Simulation summary

At the r2SCAN level, an O atom (bonded to 1 In and 2 Ga; 2.50 Å from the defect) at an O vacancy (charge 0; the missing O was bonded to 1 In and 2 Ga; nearest metals Ga at 1.9 Å, In at 2.2 Å, Ga at 3.0 Å, In at 3.0 Å and Zn at 3.5 Å) in InGaZnO4 (amorphous) (remark: such values missed their lab check; a learned potential made the glass; includes a lasting rearrangement of the glass) shows a quadrupole coupling C_Q of ¹⁷O of 5.02 MHz and a field-gradient asymmetry η of 0.20.